Within r2SCAN ΔSCF on r2SCAN+rVV10 geometries, a surface Co atom (bonded to 9 Co, and to O of the adsorbate; 0.2 Å above the adsorbate-free surface's top heavy atom) beside intact adsorbed EtOH on bare (0001)-oriented cobalt surface (coverage 1.19 per nm²) (remark: about the mean of a spin-split line) is found to have a core-level Co 2p3/2 binding-energy shift (relative to the substrate's own line) of -0.10 eV, an initial-state part of the Co 2p3/2 shift (relative to the substrate's own line) of -0.16 eV and a final-state (screening) part of the Co 2p3/2 shift (relative to the substrate's own line) of 0.06 eV.
A surface Co atom (bonded to 7 Si, and to I of the adsorbate; 0.5 Å below the adsorbate-free surface's top heavy atom; one of 2 alike) beside reacted SiH2I2 (split into SiH2 (on Co and Si) and 2 × I (on Co and Si)) on bare CoSi2(111), ending in a Si-Co-Si trilayer (coverage 0.91 per nm²) was studied in PBEsol ΔSCF on r2SCAN+rVV10 geometries (remark: its lab check passed, but had no case like this; other products may be lower), where its core-level Co 2p3/2 binding-energy shift (relative to the substrate's own line) equals -0.17 eV.
Within r2SCAN ΔSCF on r2SCAN+rVV10 geometries, a Co atom (in C6H5CoO; bonded to 6 C, and to 2 Ir of the surface) of reacted CoCp(CO)2 (split into C6H5CoO (on Ir) and CO (on Ir)) on Ir(111) surface with a 1/4 ML (2×2) oxygen overlayer in fcc hollow sites (coverage 0.98 per nm²) (remark: not checked against measurements; other products may be lower; less sure for a transition metal in a compound) is found to have a core-level Co 2p3/2 binding-energy shift (relative to Co bonded to 7 C in gaseous CoCp(CO)2, after adding the adsorbate-free surface's work function) of -1.87 eV, an initial-state part of the Co 2p3/2 shift (relative to Co bonded to 7 C in gaseous CoCp(CO)2, after adding the adsorbate-free surface's work function) of 1.36 eV and a final-state (screening) part of the Co 2p3/2 shift (relative to Co bonded to 7 C in gaseous CoCp(CO)2, after adding the adsorbate-free surface's work function) of -3.23 eV.
Within PBEsol ΔSCF on r2SCAN+rVV10 geometries, a Co atom (in C6H5CoO; bonded to 6 C, and to 3 W of the surface) of reacted CoCp(CO)2 (split into C6H5CoO (on W) and CO (on W)) on bare (110)-oriented tungsten surface (coverage 0.88 per nm²) (remark: not checked against measurements; other products may be lower; less sure for a transition metal in a compound) is found to have a core-level Co 2p3/2 binding-energy shift (relative to Co bonded to 7 C in gaseous CoCp(CO)2, after adding the adsorbate-free surface's work function) of -2.59 eV.